Computed values

Nb-substituted 2H-MoS2 (P63/mmc, 4.17% of Mo replaced, N_Nb = 7.7×10²⁰ cm⁻³), bulk layered material, ordered neutral dopants, lattice constants fixed at pristine r2SCAN+rVV10 values, SOC neglected; HSE06 on r²SCAN+rVV10 geometries (remark: not checked against measurements); number of free holes per dopant: 1; calculated band gap of the undoped host: 1.489 eV
adsorbed NO on Al-terminated RuAl(100); detailed balance with unit sticking on optB88-vdW//rev-vdW-DF2 (remark: the same calculation in rev-vdW-DF2 missed its lab check on binding energies); log10 of the desorption rate constant in s⁻¹ (200 °C): -18.6; log10 of the desorption rate constant in s⁻¹ (300 °C): -12.4; log10 of the desorption rate constant in s⁻¹ (400 °C): -8.0
bare Ir(111), Cl atom (in Cl5W; bonded to W) of reacted WCl6 (split into Cl5W (on Ir) and Cl (on Ir)), coverage 0.98 per nm²; RPBE ΔSCF on r²SCAN+rVV10 geometries (remark: its lab check passed, but had no case like this; other products may be lower; a charge-transfer final state, so the main line may lie higher); core-level Cl 2p3/2 binding energy (from the Fermi level, calibrated to one measured line): 197.78 eV
tantalum (Ta) [Im-3m, cubic], freestanding 0.49-nm-diameter nanowire oriented along the [111] direction, 3 atoms/cell; RPBE on rescaled r²SCAN geometries (remark: not checked against measurements); excess energy over the bulk crystal (0 K): 2.399 eV/atom; excess energy per nominal surface area (0 K): 2.56 J/m²
clean Rh(111), O atom (bonded to H and C, and to Rh of the surface) of intact adsorbed CF3COOH, θ = 1.01 nm⁻²; PBEsol ΔSCF on r²SCAN+rVV10 geometries (remark: not checked against measurements); core-level O 1s binding-energy shift (relative to O bonded to H and C in gaseous CF3COOH, after adding the adsorbate-free surface's work function): -3.63 eV
ion-pair production in the gas phase (e + ScF2 → ScF⁺ + F⁻ + e); ωB97M-V//ωB97X-D3(BJ) (remark: not checked against measurements; unsure, as CCSD(T) disagrees); thermochemical threshold energy at 0 K: 9.49 eV
CH2CHCHCH on Al-terminated θ-CuAl2(001); r²SCAN+rVV10//rev-vdW-DF2 (remark: the same calculation in rev-vdW-DF2 missed its lab check); formation energy (against CH4(g) and H2(g)): 3.99 eV
TiN(111) surface with a full O monolayer at bulk-continuation N sites, one in three O present as O-H, reaction O-H* + HfCp(OMe)3 → O-Hf(C5H5)(OMe)2* + MeOH (with further changes of bonds; HfCp(OMe)3 = (cyclopentadienyl)trimethoxohafnium), 0.93 nm² of surface per supercell; optB88-vdW//r²SCAN+rVV10 (remark: not checked against measurements; other bonds change too); reaction energy (from the separated reactants to the separated products): -1.47 eV; desorption energy of the gaseous product: 0.22 eV
aluminum nitride (AlN), As substituting for Al, charge +2, atom: N with 1 As at 1.82 Å and 3 Al at 1.97 to 1.99 Å, 1.8 Å from the defect; PBEsol ΔSCF on r²SCAN geometries (remark: such values missed their lab check); core-level N 1s binding-energy shift (relative to the perfect crystal): 2.34 eV
the gas-phase reaction WOF2 → WF2 + O; rev-vdW-DF2//PBE0-D3(BJ) (remark: not checked against measurements; spin-orbit coupling is treated only roughly; a ground state's spin is unsure); reaction enthalpy at 298 K: 794.7 kJ/mol
Si(111) covered by 1 ML H (one per top Si atom), etch step (*Si)GeH3 → *SiH + GeH2(g) (GeH2 leaving), periodic surface cell, 1.15 nm² in area; ωB97M-V//r²SCAN+rVV10 (remark: r2SCAN+rVV10 missed its lab check on desorption); reaction energy (to the separated products): 2.04 eV
h-boron nitride, H-H pair (H_i–H_i), at the measured lattice, charge +1, spin 1/2, about Cs symmetry, nucleus: H with 1 B at 1.34 Å, part of the defect and with the most spin; r²SCAN on HSE06 geometries (remark: this charge is never the stable one); isotropic ¹H hyperfine coupling a: 719 MHz; axial ¹H hyperfine coupling b (A∥ = a + 2b): 11.1 MHz; net spin on the atom (in its Voronoi cell): 0.322 electrons